First-principles data

- ordered ZrSSe0.5Te0.5, two-dimensional crystal: RPBE ionization energy 5.54 eV
- MoS2, two-dimensional crystal: DFT (PBE) ionization energy 5.95 eV
- SnSSe, two-dimensional crystal: DFT (PBE) ionization energy 6.30 eV
- AsI3, sheet: HSE06 hybrid DFT ionization energy 6.83 eV
- ordered W0.5Mo0.5O3, two-dimensional crystal, uniaxial ε = +2.4% along the shortest lattice translation: DFT (PBEsol) (remark: doubtful) ionization energy 8.05 eV
- W2MoTe2SSe3, two-dimensional crystal, +1.5% in-plane biaxial strain: DFT (PBEsol) (remark: doubtful) ionization energy 5.09 eV
- ordered W0.5Mo0.5S2, two-dimensional crystal, +2% uniaxial strain along the shortest lattice vector, other dimensions fixed: DFT (PBEsol) ionization energy 5.85 eV
- VBr3, two-dimensional crystal, +1.5% in-plane biaxial strain: HSE06 hybrid DFT ionization energy 7.27 eV
- Bi3In2GaSe6Te3, two-dimensional crystal: DFT (PBE) (remark: doubtful) ionization energy 4.93 eV
- VS2, two-dimensional crystal, at the lattice parameters of MoS2: HSEsol ionization energy 6.69 eV
- SnBiSbTe4, two-dimensional crystal: BLYP (remark: doubtful) ionization energy 4.94 eV
- SnSe, sheet: MS2 ionization energy 4.77 eV